At the LDA on r²SCAN+rVV10 geometries level, an isolated slab with 8 metal-atom layers built from bulk ferroelectric Pca21 Hf0.5Zr0.5O2 in the (011) orientation (bare slab strained biaxially to -1.5%, with c as the polar axis and Hf planes alternating with Zr planes) (remark: not checked against measurements; includes the effect of the field from its faces' net charge; it may have no barrier to the lower form; only metastable) shows a surface excess energy per unit area, averaged over both sides and referenced to the equally strained crystal of 1.940 J/m2 and an energy with respect to strain-free monoclinic bulk (P21/c) of 590.8 meV per cation.